First-principles data

With rev-vdW-DF2, we obtain for the reaction PFO* → PF* + O* on Rh(211) (remark: the barrier may be too low, as DFT didn't follow the whole path) an O-P bond length in the transition state (breaking bond) of 2.39 Å, an imaginary frequency of the transition state (magnitude, rigid slab) of 164 cm-1, a net Bader charge of the adsorbate at the transition state of -0.48 e and a ΔE_ZPE‡ for the forward reaction of -0.02 eV.
With rev-vdW-DF2, we obtain for the reaction PO* → O* + P* on Ir(111) an O-P bond length in the transition state (breaking bond) of 2.08 Å, an imaginary frequency of the transition state (magnitude, rigid slab) of 241 cm-1, a net Bader charge of the adsorbate at the transition state of -0.33 e and a ΔE_ZPE‡ for the forward reaction of -0.05 eV.
With rev-vdW-DF2, we obtain for the dissociation of adsorbed PO into adsorbed O and P on Al-terminated θ-CuAl₂(001) (remark: the surface itself rearranges) an O-P bond length in the transition state (breaking bond) of 2.20 Å, an imaginary frequency of the transition state (magnitude, rigid slab) of 238 cm-1, a net Bader charge of the adsorbate at the transition state of -2.66 e and a ΔE_ZPE‡ for the forward reaction of -0.04 eV.